Relaxed structures from a DFT study of the reaction B-O-H* + SiH3(NiPr2) → B-O-SiH3* + HNiPr2 (next cycle's ligand exchange; following O-H* + BCl3 → O-BCl2* + HCl and then O-BCl2* + H2O → O-BCl(OH)* + HCl and then O-BCl(OH)* + H2O → O-B(OH)2* + HCl; the grafted B is bonded to one O of the surface) on α-cristobalite SiO2(101) with 4.9 single silanols per nm²

They can include metastable forms, forms that only their symmetry keeps from distorting, and reference structures, such as a clean host or a free molecule. Many lattices were held, and may come from another functional. Learned potentials proposed many of the starting structures, and made any amorphous part.

A slab (1 B, 6 C, 34 H, 1 N, 66 O and 33 Si atoms), relaxed in r2SCAN+rVV10 with the first 40 atoms held:
141
Lattice="12.8567 0 0 -2.0524 12.6918 0 0 0 27.5" pbc="T T F"
H 7.08 2.814 6
H 3.353 5.987 6
H -0.375 9.16 6
H 8.755 12.333 6
H 1.73 0.184 6.474
H 10.859 3.357 6.474
H 7.132 6.53 6.474
H 3.405 9.703 6.474
O 5.86 1.102 7.332
O 2.133 4.275 7.332
O 11.262 7.448 7.332
O 7.535 10.621 7.332
Si 6.589 2.542 7.355
Si 2.862 5.715 7.355
Si -0.866 8.888 7.355
Si 8.264 12.061 7.355
Si 2.254 0.294 7.843
O 9.266 0.518 7.774
Si 11.383 3.467 7.843
O 5.539 3.691 7.774
Si 7.656 6.64 7.843
O 1.812 6.864 7.774
Si 3.929 9.813 7.843
O 10.942 10.037 7.774
O 0 2.816 7.898
O 9.129 5.989 7.898
O 5.402 9.162 7.898
O 1.675 12.335 7.898
Si 5.232 0.017 8.345
O 2.383 1.84 8.29
Si 1.505 3.19 8.345
O 11.512 5.013 8.29
Si 10.634 6.363 8.345
O 7.785 8.186 8.29
Si 6.907 9.536 8.345
O 4.058 11.358 8.29
O 7.806 2.577 8.414
O 4.078 5.75 8.414
O 0.351 8.923 8.414
O 9.48 12.096 8.414
Si 9.11 1.723 8.847
Si 10.773 11.237 8.849
O 10.41 2.679 8.864
Si 5.377 4.891 8.858
O 6.681 5.846 8.866
Si 1.647 8.066 8.851
O 2.955 9.015 8.87
O -0.772 12.184 8.869
O 5.274 0.619 9.849
O 1.548 3.827 9.823
O 10.688 7.017 9.815
O 6.912 10.148 9.841
O 8.946 1.15 10.345
O 10.507 10.659 10.332
O 5.182 4.322 10.36
O 1.409 7.509 10.351
O 0.19 2.059 11.211
O 9.251 5.289 11.154
Si 10.023 6.711 11.246
O 1.831 11.561 11.21
Si 4.644 0.306 11.301
Si 0.92 3.505 11.269
O 5.539 8.443 11.3
Si 6.305 9.875 11.311
O -0.144 4.663 11.638
O 8.987 7.887 11.612
O 3.6 1.476 11.688
O 5.287 11.064 11.706
Si 11.056 10.794 11.845
Si 9.458 1.358 11.867
Si 5.683 4.475 11.896
Si 1.918 7.621 11.88
O -0.325 10.136 11.907
O 3.401 7.013 12.013
O 10.927 0.735 12.098
O 7.181 3.902 12.074
O 9.574 2.92 12.266
Si 8.723 4.289 12.323
O 5.759 6.026 12.35
Si 1.177 10.548 12.289
O -1.637 12.339 12.285
Si 12.483 1.056 12.363
O 2.098 3.536 12.374
O 11.185 6.697 12.371
Si 4.92 7.405 12.385
O 2.024 9.168 12.382
O 7.491 9.89 12.407
O 5.78 0.286 12.455
O 8.399 0.593 12.803
Si 3.386 2.646 12.793
O 4.686 3.614 12.838
Si -0.377 5.81 12.756
O 0.91 6.791 12.835
Si 8.789 9.001 12.775
O 10.073 9.987 12.839
Si 5.127 12.231 12.826
O 1.212 11.307 13.721
O -0.149 1.766 13.813
O 8.939 5.045 13.756
O 4.912 8.085 13.862
H 9.833 4.978 14.126
H 0.756 1.727 14.161
O 2.975 2.025 14.233
O -0.751 5.117 14.182
H 8.687 7.327 14.244
O 8.491 8.272 14.193
H -0.41 4.228 14.34
H 5.76 8.303 14.268
O 5.117 11.679 14.339
H 7.196 2.251 14.511
H 2.836 9.517 14.501
H 3.423 1.256 14.628
H 4.445 11.042 14.641
B 2.01 11.302 14.827
H 6.726 3.887 14.988
O 2.879 10.27 15.108
C 7.038 2.911 15.369
H 5.059 2.212 15.74
O 1.983 12.378 15.656
H 7.999 3.051 15.874
H 6.596 0.446 15.996
C 5.985 2.343 16.315
H 6.698 12.468 16.441
N 6.332 0.993 16.813
H 5.33 4.267 17.004
Si 2.05 12.295 17.341
C 5.683 3.327 17.436
C 6.268 12.403 17.444
H 5.661 11.492 17.492
H 8.099 1.823 17.645
H 0.816 11.498 17.629
C 7.466 0.929 17.766
H 3.865 0.929 17.93
H 3.154 11.487 17.882
H 6.577 3.553 18.024
H 4.91 2.952 18.109
H 7.082 12.303 18.166
C 6.989 0.879 19.215
H 6.298 1.689 19.449
H 4.432 12.624 19.42
H 7.844 0.957 19.893

A slab (1 B, 6 C, 34 H, 1 N, 66 O and 33 Si atoms), relaxed in r2SCAN+rVV10 with the first 40 atoms held:
141
Lattice="12.8567 0 0 -2.0524 12.6918 0 0 0 27.5" pbc="T T F"
H 7.08 2.814 6
H 3.353 5.987 6
H -0.375 9.16 6
H 8.755 12.333 6
H 1.73 0.184 6.474
H 10.859 3.357 6.474
H 7.132 6.53 6.474
H 3.405 9.703 6.474
O 5.86 1.102 7.332
O 2.133 4.275 7.332
O 11.262 7.448 7.332
O 7.535 10.621 7.332
Si 6.589 2.542 7.355
Si 2.862 5.715 7.355
Si -0.866 8.888 7.355
Si 8.264 12.061 7.355
Si 2.254 0.294 7.843
O 9.266 0.518 7.774
Si 11.383 3.467 7.843
O 5.539 3.691 7.774
Si 7.656 6.64 7.843
O 1.812 6.864 7.774
Si 3.929 9.813 7.843
O 10.942 10.037 7.774
O 0 2.816 7.898
O 9.129 5.989 7.898
O 5.402 9.162 7.898
O 1.675 12.335 7.898
Si 5.232 0.017 8.345
O 2.383 1.84 8.29
Si 1.505 3.19 8.345
O 11.512 5.013 8.29
Si 10.634 6.363 8.345
O 7.785 8.186 8.29
Si 6.907 9.536 8.345
O 4.058 11.358 8.29
O 7.806 2.577 8.414
O 4.078 5.75 8.414
O 0.351 8.923 8.414
O 9.48 12.096 8.414
Si 9.111 1.723 8.847
Si 10.773 11.237 8.849
O 10.409 2.681 8.863
Si 5.378 4.892 8.856
O 6.68 5.848 8.865
Si 1.647 8.066 8.853
O 2.955 9.016 8.869
O -0.772 12.183 8.869
O 1.546 3.837 9.818
O 10.678 7.012 9.819
O 6.929 10.15 9.836
O 5.259 0.606 9.857
O 8.955 1.15 10.344
O 10.5 10.662 10.332
O 5.192 4.319 10.357
O 1.415 7.512 10.355
O 0.173 2.084 11.206
O 9.204 5.331 11.189
Si 4.632 0.328 11.321
Si 0.906 3.529 11.26
Si 10.006 6.736 11.253
O 5.495 8.495 11.295
Si 6.293 9.908 11.296
O 1.787 11.599 11.27
O -0.158 4.694 11.612
O 8.99 7.933 11.609
O 5.303 11.133 11.64
O 3.619 1.529 11.696
Si 11.041 10.813 11.847
Si 9.457 1.385 11.866
Si 5.676 4.508 11.893
Si 1.91 7.64 11.888
O -0.352 10.135 11.923
O 3.391 7.032 12.043
O 10.923 0.76 12.12
O 7.16 3.909 12.117
O 9.575 2.952 12.24
Si 8.703 4.305 12.345
O 5.773 6.071 12.301
Si 1.142 10.558 12.329
O -1.639 12.362 12.268
Si 12.483 1.078 12.364
O 2.075 3.567 12.371
O 11.165 6.71 12.382
Si 4.915 7.437 12.382
O 2.009 9.188 12.381
O 7.461 9.91 12.411
O 5.773 0.29 12.471
Si -0.389 5.825 12.747
O 8.387 0.644 12.806
Si 3.375 2.698 12.801
O 4.654 3.694 12.844
O 0.892 6.812 12.835
Si 8.769 9.036 12.776
O 10.042 10.035 12.85
Si 5.14 12.253 12.806
O -0.125 1.784 13.813
O 8.92 5.015 13.802
O 1.141 11.258 13.789
O 4.942 8.093 13.87
H 0.79 1.76 14.14
H 9.827 4.974 14.144
O 2.981 2.085 14.242
O -0.752 5.109 14.166
H 5.801 8.343 14.235
O 8.466 8.304 14.193
H -0.413 4.215 14.303
H 8.683 7.365 14.258
O 5.187 11.626 14.286
H 3.46 1.317 14.632
H 2.816 9.599 14.64
H 4.47 11.056 14.616
H 6.322 1.695 14.712
B 2.063 11.431 14.783
H 6.333 3.432 15.021
O 2.926 10.414 15.148
O 2.133 12.637 15.388
C 6.571 2.458 15.454
H 7.649 2.43 15.631
H 4.9 0.128 16.09
H 7.563 0.269 16.224
H 4.706 2.381 16.459
C 5.765 2.278 16.732
H 4.295 10.954 17.122
C 7.228 0.253 17.264
N 5.877 0.886 17.283
H 5.805 4.357 17.291
H 6.027 10.986 17.472
H 8.524 1.951 17.74
C 6.063 3.392 17.737
C 5.074 11.481 17.675
H 7.115 3.426 18.022
H 9.193 0.372 18.138
C 8.272 0.962 18.125
H 3.647 1.442 18.469
Si 4.824 0.563 18.648
H 5.468 3.285 18.648
H 2.332 11.842 18.63
H 4.872 11.373 18.748
H 7.927 1.072 19.158
H 5.437 0.839 19.975

A slab (1 B, 6 C, 34 H, 1 N, 66 O and 33 Si atoms), relaxed in r2SCAN+rVV10 with the first 40 atoms held:
141
Lattice="12.8567 0 0 -2.0524 12.6918 0 0 0 27.5" pbc="T T F"
H 7.08 2.814 6
H 3.353 5.987 6
H -0.375 9.16 6
H 8.755 12.333 6
H 1.73 0.184 6.474
H 10.859 3.357 6.474
H 7.132 6.53 6.474
H 3.405 9.703 6.474
O 5.86 1.102 7.332
O 2.133 4.275 7.332
O 11.262 7.448 7.332
O 7.535 10.621 7.332
Si 6.589 2.542 7.355
Si 2.862 5.715 7.355
Si -0.866 8.888 7.355
Si 8.264 12.061 7.355
Si 2.254 0.294 7.843
O 9.266 0.518 7.774
Si 11.383 3.467 7.843
O 5.539 3.691 7.774
Si 7.656 6.64 7.843
O 1.812 6.864 7.774
Si 3.929 9.813 7.843
O 10.942 10.037 7.774
O 0 2.816 7.898
O 9.129 5.989 7.898
O 5.402 9.162 7.898
O 1.675 12.335 7.898
Si 5.232 0.017 8.345
O 2.383 1.84 8.29
Si 1.505 3.19 8.345
O 11.512 5.013 8.29
Si 10.634 6.363 8.345
O 7.785 8.186 8.29
Si 6.907 9.536 8.345
O 4.058 11.358 8.29
O 7.806 2.577 8.414
O 4.078 5.75 8.414
O 0.351 8.923 8.414
O 9.48 12.096 8.414
Si 9.111 1.723 8.847
Si 10.773 11.237 8.848
O 10.41 2.68 8.863
Si 5.378 4.892 8.858
O 6.68 5.847 8.865
Si 1.647 8.066 8.851
O 2.955 9.016 8.87
O -0.771 12.183 8.869
O 1.547 3.835 9.819
O 10.684 7.015 9.817
O 6.921 10.148 9.839
O 5.263 0.607 9.856
O 8.956 1.154 10.346
O 1.411 7.505 10.349
O 10.497 10.659 10.329
O 5.188 4.324 10.36
O 0.197 2.068 11.209
O 9.227 5.31 11.17
Si 10.014 6.723 11.248
Si 4.639 0.324 11.319
Si 0.917 3.519 11.265
O 5.501 8.485 11.302
Si 6.296 9.899 11.304
O 1.801 11.591 11.266
O -0.154 4.674 11.627
O 8.983 7.905 11.609
O 3.618 1.518 11.694
O 5.306 11.119 11.669
Si 11.045 10.795 11.841
Si 9.464 1.382 11.867
Si 5.684 4.501 11.896
Si 1.914 7.625 11.879
O -0.342 10.126 11.902
O 3.395 7.017 12.024
O 10.931 0.758 12.111
O 7.172 3.907 12.095
O 9.584 2.946 12.253
Si 8.713 4.301 12.335
O 5.775 6.061 12.316
Si 1.151 10.542 12.31
O -1.641 12.341 12.278
Si 12.492 1.065 12.361
O 2.09 3.561 12.372
O 11.174 6.703 12.376
Si 4.913 7.426 12.383
O 2.019 9.174 12.371
O 7.474 9.893 12.41
O 5.778 0.294 12.471
O 8.398 0.637 12.808
Si 3.387 2.688 12.799
O 4.674 3.67 12.847
Si -0.385 5.816 12.752
O 0.899 6.801 12.832
Si 8.777 9.011 12.776
O 10.06 9.997 12.84
Si 5.141 12.257 12.82
O -0.116 1.767 13.814
O 8.921 5.035 13.781
O 1.145 11.234 13.778
O 4.909 8.088 13.87
H 0.803 1.752 14.132
H 9.815 4.973 14.149
O 2.977 2.07 14.238
O -0.75 5.117 14.177
H 8.667 7.33 14.24
O 8.485 8.279 14.195
H -0.399 4.232 14.334
H 5.756 8.293 14.285
O 5.179 11.658 14.31
H 2.876 9.539 14.571
H 4.504 11.035 14.629
H 7.808 11.42 14.578
H 3.477 1.34 14.652
H 9.421 12.155 14.661
B 2.063 11.345 14.775
O 2.945 10.341 15.107
C 8.601 11.745 15.254
O 2.121 12.528 15.451
H 9.772 0.953 15.606
H 8.993 10.87 15.782
H 7.531 1.541 15.945
H 6.793 9.804 16.03
H 2.847 12.566 16.096
C 10.136 0.117 16.217
H 12.075 1.045 16.489
C 6.398 9.921 17.041
H 5.318 10.09 16.972
N 6.929 12.351 17.008
Si 7.57 0.612 17.098
C 11.263 0.647 17.105
H 4.283 12.45 17.08
H 6.559 8.987 17.589
H 9.628 12.544 17.732
H 10.899 1.441 17.761
H 8.151 10.88 17.81
C 7.077 11.094 17.753
H 7.417 1.416 18.344
C 6.569 11.229 19.186
H 5.491 11.426 19.207
H 6.737 10.303 19.743
H 7.074 12.047 19.705

A slab (1 B, 6 C, 34 H, 1 N, 66 O and 33 Si atoms), relaxed in r2SCAN+rVV10 with the first 40 atoms held:
141
Lattice="12.8567 0 0 -2.0524 12.6918 0 0 0 27.5" pbc="T T F"
H 7.08 2.814 6
H 3.353 5.987 6
H -0.375 9.16 6
H 8.755 12.333 6
H 1.73 0.184 6.474
H 10.859 3.357 6.474
H 7.132 6.53 6.474
H 3.405 9.703 6.474
O 5.86 1.102 7.332
O 2.133 4.275 7.332
O 11.262 7.448 7.332
O 7.535 10.621 7.332
Si 6.589 2.542 7.355
Si 2.862 5.715 7.355
Si -0.866 8.888 7.355
Si 8.264 12.061 7.355
Si 2.254 0.294 7.843
O 9.266 0.518 7.774
Si 11.383 3.467 7.843
O 5.539 3.691 7.774
Si 7.656 6.64 7.843
O 1.812 6.864 7.774
Si 3.929 9.813 7.843
O 10.942 10.037 7.774
O 0 2.816 7.898
O 9.129 5.989 7.898
O 5.402 9.162 7.898
O 1.675 12.335 7.898
Si 5.232 0.017 8.345
O 2.383 1.84 8.29
Si 1.505 3.19 8.345
O 11.512 5.013 8.29
Si 10.634 6.363 8.345
O 7.785 8.186 8.29
Si 6.907 9.536 8.345
O 4.058 11.358 8.29
O 7.806 2.577 8.414
O 4.078 5.75 8.414
O 0.351 8.923 8.414
O 9.48 12.096 8.414
Si 9.111 1.722 8.844
Si 1.644 8.066 8.845
Si 10.774 11.238 8.846
O 10.409 2.68 8.862
Si 5.379 4.893 8.859
O 6.68 5.85 8.865
O 2.955 9.013 8.872
O -0.77 12.183 8.869
O 1.566 3.837 9.818
O 10.695 7.031 9.809
O 5.284 0.616 9.852
O 6.893 10.102 9.864
O 8.963 1.132 10.335
O 1.366 7.497 10.331
O 10.501 10.668 10.33
O 5.206 4.329 10.367
O 9.222 5.339 11.14
O 0.214 2.057 11.185
Si 10.03 6.739 11.241
O 1.881 11.554 11.243
Si 4.682 0.306 11.318
Si 0.941 3.502 11.26
Si 6.336 9.893 11.371
O 5.499 8.508 11.459
O -0.132 4.65 11.63
O 9.02 7.928 11.624
O 3.624 1.467 11.703
O 5.374 11.135 11.746
Si 9.494 1.393 11.843
Si 1.919 7.591 11.841
O -0.3 10.133 11.843
Si 11.087 10.808 11.828
Si 5.701 4.491 11.904
O 3.394 6.957 11.894
O 10.953 0.747 12.089
O 7.199 3.92 12.105
O 9.636 2.967 12.169
Si 12.512 1.061 12.343
Si 8.75 4.307 12.302
O 2.045 9.136 12.347
Si 1.194 10.514 12.271
O -1.593 12.354 12.265
O 2.116 3.526 12.367
O 5.745 6.038 12.376
O 11.196 6.685 12.361
Si 4.859 7.394 12.442
O 7.551 9.908 12.432
O 5.816 0.304 12.472
Si -0.369 5.799 12.743
O 8.42 0.711 12.817
Si 3.411 2.649 12.794
O 4.707 3.62 12.84
O 0.916 6.78 12.82
Si 8.852 9.027 12.808
O 10.127 10.025 12.854
Si 5.192 12.303 12.859
O 1.18 11.212 13.739
O -0.11 1.782 13.79
O 9.003 5.008 13.753
O 4.761 8.016 13.933
H 0.795 1.729 14.136
H 9.919 4.992 14.071
O -0.734 5.096 14.17
H 3.31 5.597 14.179
H 8.645 7.336 14.241
O 8.694 8.3 14.243
O 3.022 2.05 14.25
H -0.444 4.18 14.279
H 3.012 9.529 14.401
O 5.216 11.784 14.382
H 3.513 1.297 14.632
H 4.644 11.044 14.641
H 4.684 7.442 14.743
B 2.133 11.3 14.701
H 6.659 6.3 14.774
H 2.138 4.589 15.024
O 3.038 10.31 14.975
C 2.756 5.486 15.112
H 2.084 6.343 15.219
O 2.188 12.465 15.422
H 6.356 4.707 15.476
C 6.716 5.717 15.694
H 7.767 5.625 15.974
H 2.952 12.504 16.006
H 4.389 4.55 16.107
C 3.687 5.367 16.307
N 4.509 6.606 16.449
C 5.938 6.378 16.82
H 2.428 8.181 16.788
H 6.361 7.383 16.956
H 4.663 9.13 17.028
Si 3.799 7.961 17.297
H 2.403 4.035 17.422
C 2.883 5.008 17.558
H 2.086 5.738 17.734
H 5.787 4.574 18.027
C 6.128 5.609 18.126
H 7.19 5.58 18.384
H 3.505 4.958 18.453
H 3.712 7.779 18.773
H 5.59 6.073 18.956
